Calculated properties

formula; space group; system; functional; remark; surface energy [J/m²]
IrTi3; Immm; (010) face, 4.4 Å film; HSE06 hybrid DFT; doubtful: it includes the strain energy of another functional's geometry; 2.19
Rb3BAs2; C2/c; (110) face, 6.5 Å film; HSE06 hybrid DFT; -; 0.20
SrZn3; R-3m; (11-20) surface, 6.5 Å film; HSE06 hybrid DFT; doubtful: it includes the strain energy of another functional's geometry; 0.78
IrRhIn2; Fm-3m; (110) surface, 4.5 Å film; HISS+SOC; doubtful: it includes the strain energy of another functional's geometry; 1.55
Sn4SeTe3; P2/c; (010) face, 8.8 Å film; optB88-vdW; doubtful: it includes the strain energy of another functional's geometry; 0.39
Al2CuPtRu2; Cmmm; (100) face, 8.3 Å film; r2SCAN meta-GGA; -; 2.28
hexagonal AlPdGd; -; (10-10) face, 6.2 Å film; HSE06 hybrid DFT; doubtful: it includes the strain energy of another functional's geometry; 1.33
TiAu2; I4/mmm; (101) surface, 12.7 Å film; r2SCAN+D3(BJ)-ATM; -; 2.16
In2Hf6N; P-3m1; (0001) face, 10.2 Å film; vdW-DF3-opt2; doubtful: it includes the strain energy of another functional's geometry; 1.95
Ag2GeS3; P2_1/c; (010) face, 9.7 Å film; r2SCAN meta-GGA; -; 0.24
Al2Ag5; R-3m; (10-11) face, 10.0 Å film; SevenNet-0 (machine-learned potential); doubtful: the cells may differ in a second way, such as a distortion that only some of them made, so their differences needn't come from the stated change; 0.78
Ni3Pd4Co; P3m1; (11-20) face, 3.9 Å film; DFT (PBEsol); -; 2.13